low-density a-InGaZnO4 (ρ = 5.53 g/cm³), O atom (bonded to 1 Ga and 2 Zn at 1.84 to 1.97 Å), non-defective cell, melt-quench realization 5
functional: LAK on r²SCAN geometries
remark: such values missed their lab check; a learned potential made the glass
oxygen-17 quadrupolar coupling C_Q: 4.24 MHz